With HSE12s, we obtain for Zn substituting for Ni in Rh3Ni (space group Pm-3m) (1 in 8) a density of states within about 0.4 eV of the Fermi level of 0.614 states/eV per atom, a spin polarisation near the Fermi level of -23.49 % and a largest spin moment on one atom of 1.516 μB.

Calculations on Mn replacing Ni in Cu3Au-type Ni3In (doped with 16.7% manganese) with rev-vdW-DF2 yield a density of states within about 0.4 eV of the Fermi level of 0.780 states/eV per atom, a spin polarisation near the Fermi level of -34.36 %, a net spin moment of the cell of 4.894 μB and a largest spin moment on one atom of 3.549 μB.